Calculated properties

We ran PET-OMAD-S (machine-learned potential) on TaW₃O₈ in P2/m (remark: without LO-TO splitting) and found that its highest phonon wavenumber at q = 0 (without LO–TO splitting) is 730 1/cm. When PbSi3C4 in P3m1 (+1.5% uniaxial strain along [11-20]) is calculated with GFN1-xTB (tight binding) (remark: without LO-TO splitting), the highest phonon wavenumber at q = 0 (without LO–TO splitting) is 853 1/cm. We ran SevenNet-0+D3(BJ) (machine-learned potential) on Zr₃Hf₂O₁₀ in R3̄m (remark: without LO-TO splitting) and found that its highest phonon wavenumber at q = 0 (without LO–TO splitting) is 608 1/cm. When GaBiO₃ in R3̄ is calculated with SevenNet-0+D3(BJ) (machine-learned potential) (remark: doubtful: it relaxed to a cell whose proportions differ from the given one's by over 8%; without LO-TO splitting), the highest phonon wavenumber at q = 0 (without LO–TO splitting) is 605 1/cm.